Calculated properties

RuAuZn2 (P4/mmm) by r2SCAN meta-GGA → Ru–Zn nearest-neighbor distance 2.59 Å, Au–Zn nearest-neighbor distance 2.73 Å
SrZn<sub>3</sub>Al<sub>2</sub> (P6/mmm) by r2SCAN meta-GGA → mean atoms-in-molecules (AIM) charge on Sr 1.28 e, mean atoms-in-molecules (AIM) charge on Zn -0.85 e, mean atoms-in-molecules (AIM) charge on Al 0.64 e
AsI<sub>3</sub> (R-3) by r2SCAN+rVV10 → formation enthalpy -0.20 eV per atom; vs lab value: formation enthalpy -58.2 kJ/mol (D0_5, trigonal, 298 K)
Sc<sub>8</sub>CO<sub>3</sub>N<sub>3</sub> (R-3m) by r2SCAN meta-GGA → Re(ε) at 633 nm 0.84, ε<sub>2</sub> at 633 nm 5.0
Ag<sub>2</sub>Al<sub>3</sub> (P-1) by r2SCAN meta-GGA → Re(ε) at 633 nm -26, ε<sub>2</sub> at 633 nm 20
ScFeB<sub>2</sub> (Pnma) by r2SCAN meta-GGA → mean atoms-in-molecules (AIM) charge on Sc 1.57 e, mean atoms-in-molecules (AIM) charge on Fe 0.02 e, mean atoms-in-molecules (AIM) charge on B -0.80 e
CeZnGe (P6<sub>3</sub>/mmc) by r2SCAN meta-GGA → absorption cross section per unit volume of a small sphere in water from 400 to 700 nm 13 μm²/μm³, absorption cross section per unit volume of a small sphere in water from 700 to 1350 nm 3.8 μm²/μm³
Ca<sub>2</sub>V(PO<sub>4</sub>)(P<sub>2</sub>O<sub>7</sub>) (P2<sub>1</sub>/c) by r2SCAN+U → bulk elastic modulus 87 GPa
TaMo<sub>6</sub> (C2/m) by r2SCAN meta-GGA → optical reflectivity R at 450 nm 60 %, optical reflectivity R at 550 nm 58 %, optical reflectivity R at 633 nm 59 %, optical reflectivity R at 650 nm 60 %
Na<sub>2</sub>AcPuSe<sub>4</sub> (P2/m) by r2SCAN+rVV10 shifted to the HSE06 gap → refractive index at 589 nm nearly parallel to a* 2.25, index of refraction at 589 nm for light polarized 4° from the c-axis 2.45, real part of the refractive index for E ∥ b at 589 nm 2.52
LaRhS<sub>3</sub> (Pnma) by r2SCAN meta-GGA → mean atoms-in-molecules (AIM) charge on La 1.91 e, mean atoms-in-molecules (AIM) charge on Rh 0.58 e, mean atoms-in-molecules (AIM) charge on S -0.83 e
Ba2Ca2Bi2O (I4/mmm) by HSE06 hybrid DFT → calculated direct gap E<sub>g</sub>^dir 0.86 eV, calculated SOC-corrected band gap 0.26 eV, calculated smallest direct gap including spin–orbit coupling (SOC) 0.26 eV
SrPdAl (P4/nmm) by r2SCAN meta-GGA → bulk elastic modulus 35 GPa
CsRb2UCl6 (#14) by r2SCAN+U shifted to the HSE06 gap → absorption threshold for vertical transitions at α = 1 μm⁻¹ 3.28 eV, calculated offset of the absorption onset above the band gap 0.40 eV, absorption threshold for vertical transitions at α = 10 μm⁻¹ 3.35 eV, absorption coefficient at 589 nm from direct transitions 0.00 per μm, ideal solar conversion efficiency of a 0.5 micron thick PV cell without phonon-assisted absorption 2.0 %
Cu<sub>2</sub>Mn<sub>3</sub>O<sub>8</sub> (C2/m) by r2SCAN meta-GGA → mean Cu spin magnetic moment including the spin polarization it induces 0.90 μ_B
Pt2Al (Pnma) by r2SCAN meta-GGA → density of states at the Fermi energy 0.36 per eV per atom